At the DFT-HSE06 level, the (110) surface of Sc3VRu4 [P4/mmm] (t_film = 4.4 Å) (remark: doubtful: it includes the strain energy of another functional's geometry) shows a surface energy σ of 2.2 J/m².
According to DFT-HSE06, bismuth on the cadmium site (Bi_Cd) (site 5 of 6) in MgCd6Se3Te4 [R3m] (1/18 substitution) has a calculated largest gap near EF of 0.494 eV, a calculated gap between the highest occupied and lowest unoccupied levels of 0.391 eV, a total spin moment per cell of 1 Bohr magnetons and a maximum local spin moment of 0.392 Bohr magnetons.
According to DFT-PBEsol, PtNi2Cu4 [R3m] has a lattice constant a of 2.578 angstrom and a cell parameter along the c axis of 42.97 angstrom.
At the DFT-r2SCAN level, the (10-10) surface of V [Im-3m] (11.1 Å film) shows a work function Φ of 3.9 eV. When V (Im-3m) is measured, the work function is 4.44 eV (contact potential).